a-InGaZnO4 (cooling rate 3 K/ps), In atom (with a share of the trapped electrons; neighbours O at 2.13, 2.20, 2.23, 2.35 and 2.46 Å; nearest metal Ga at 2.72 Å; 3.21 Å from the defect) at interstitial H (charge -1; as a hydroxyl; nearest metals Ga at 2.6 Å, Ga at 2.6 Å, Zn at 3.1 Å, Zn at 3.1 Å and Zn at 3.2 Å) by LAK ΔSCF on r²SCAN geometries (remark: not checked against measurements; a learned potential made the glass; metals trap two of the electrons, and in HSE06 such forms are almost never as stable as charge +1; includes a lasting rearrangement of the glass; without the cell's charged background, about 0.2 eV higher per unit of positive charge) => E_B(In 3d) − ⟨E_B(In 3d, defect-free film)⟩ -0.26 eV